DFT (r2SCAN) predicts that SnNb₂F₁₁ (space group Ibam, No. 72) has an average Bader charge of Sn of 1.79 e, an average Bader charge of Nb of 2.97 e and an average Bader charge of F of -0.70 e.
DFT (r2SCAN) gives Y₆MnSn₂ (space group P6̄2m, No. 189) an average Bader charge of Y of 1.28 e, an average Bader charge of Mn of -2.89 e and an average Bader charge of Sn of -2.39 e.
r2SCAN+rVV10 predicts that Y6AuBr10 (space group P-1) has an average Bader charge of Y of 1.82 e, an average Bader charge of Au of -3.05 e and an average Bader charge of Br of -0.79 e.
DFT (r2SCAN) predicts that V₂FeNi (space group P4/mmm, No. 123) has an average Bader charge of V of 0.89 e, an average Bader charge of Fe of -0.73 e and an average Bader charge of Ni of -1.04 e.
DFT (r2SCAN) predicts that LaYPd₄Ge₂ (space group P6̄m2, No. 187) has an average Bader charge of La of 1.59 e, an average Bader charge of Y of 1.81 e, an average Bader charge of Pd of -0.78 e and an average Bader charge of Ge of -0.13 e.
r2SCAN+rVV10 predicts that CsMgPuS₃ (space group Cmcm, No. 63) has an average Bader charge of Cs of 0.82 e, an average Bader charge of Mg of 1.66 e, an average Bader charge of Pu of 1.81 e and an average Bader charge of S of -1.43 e.
DFT (r2SCAN) gives Ca₅TiSn₄(BO₃)₁₀ (space group P1̄, No. 2) an average Bader charge of Ca of 1.67 e, an average Bader charge of Ti of 2.44 e, an average Bader charge of Sn of 2.66 e, an average Bader charge of B of 2.42 e and an average Bader charge of O of -1.52 e.
DFT (r2SCAN) gives Hf₆CuZn₅ (space group Immm, No. 71) an average Bader charge of Hf of 1.11 e, an average Bader charge of Cu of -1.17 e and an average Bader charge of Zn of -1.09 e.
DFT (r2SCAN) predicts that BaPtSn₂Ge (space group I4mm, No. 107) has an average Bader charge of Ba of 1.27 e, an average Bader charge of Pt of -1.29 e, an average Bader charge of Sn of 0.21 e and an average Bader charge of Ge of -0.40 e.
r2SCAN+rVV10 predicts that NiZr₂Se₆ (space group C2/m, No. 12) has an average Bader charge of Ni of 0.26 e, an average Bader charge of Zr of 1.92 e and an average Bader charge of Se of -0.68 e.
DFT (r2SCAN) gives VMo14Cr (space group P4/mmm) an average Bader charge of V of 0.76 e, an average Bader charge of Mo of -0.07 e and an average Bader charge of Cr of 0.23 e.
r2SCAN+rVV10 predicts that CaAgZnCl5 (space group C2/c) has an average Bader charge of Ag of 0.65 e, an average Bader charge of Ca of 1.61 e, an average Bader charge of Zn of 1.18 e and an average Bader charge of Cl of -0.69 e.
DFT (r2SCAN) gives Ta₂Nb₃Mo₃ (space group Immm, No. 71) an average Bader charge of Ta of 0.13 e, an average Bader charge of Nb of 0.52 e and an average Bader charge of Mo of -0.61 e.
DFT (r2SCAN) gives Ca₃Cu₂Al₇ (space group R3̄m, No. 166) an average Bader charge of Ca of 1.30 e, an average Bader charge of Cu of -1.81 e and an average Bader charge of Al of -0.04 e.
DFT (r2SCAN) gives Au6ZnSn2 (space group Cmmm) an average Bader charge of Au of -0.37 e, an average Bader charge of Zn of 0.66 e and an average Bader charge of Sn of 0.79 e.
DFT (r2SCAN) predicts that La4Pt2Ga5 (space group P2/m) has an average Bader charge of La of 1.41 e, an average Bader charge of Pt of -1.38 e and an average Bader charge of Ga of -0.58 e.